Simulation summary

When monoclinic CaCoO8S2 (C2/m, #12) (+1% uniaxial strain parallel to [100]) is calculated with DFT (r2SCAN), the highest spin moment of any atom is 2.731 Bohr magnetons, the E(ε) − E(0) is 0.105 meV per atom and the uniaxial tensile stress (negative in compression) is 0.726 GPa.